crystal	space group	system	functional	result
rhombohedral Mn3TeO6	#148	temperature: 300, grain: 20	Boltzmann equation in PET-OMat, on a structure that the potential relaxed and DFT didn't	average phonon linewidth-to-frequency ratio at 300 K from the Boltzmann transport equation with a machine-learned interatomic potential 3.03 %; coherence fraction κC/κL at 300 K (MLIP, BTE) 12.40 %; relative contribution of four-phonon processes to the scattering of heat-carrying modes at 300 K, from the Boltzmann transport equation with a machine-learned potential 9.6 %; Λ50 at 300 K (phonon BTE, MLIP) 27.8 nm
AgZn2AlTe4	I-42m	-	r2SCAN+rVV10	r2SCAN-BTE phonon thermal conductivity at 300 K, maximised over all directions 4.67 W m-1 K-1